{"compound": "fluorine interstitial in low-density a-InGaZnO4 with a density of 5.53 g cm⁻³", "system": "mean across sites", "method": "HSE06", "remark": "a learned potential made the glass; not checked against measurements; a lower hop is often missed; one hop doesn't show how mobile it is", "lowest energy barrier for one F jump between sites at charge state -1 [eV]": 1.14}